* free-standing HfO2 slab (parent phase: monoclinic P21/c, orientation: (-111), cation layers: 5), with 3 HCl taken up on each face per 44 Å² cell: r2SCAN+rVV10 (remark: not checked against measurements) surface energy (mean of both faces, relative to the crystal and free HCl at 0 K) -0.19 J/m2, energy relative to the bulk monoclinic (P21/c) phase and free HCl at 0 K -50.6 meV per cation, energy change from the bare film (per HCl taken up, negative if favorable) -1.532 eV
* Mo [Im-3m], (311) face, unreconstructed, vicinal to (211): r2SCAN+rVV10 on rescaled PBEsol geometries (remark: not checked against measurements) surface energy 3.67 J/m2; vs measured: Mo (bcc, Im-3m): mean surface energy = 2.2 J/m²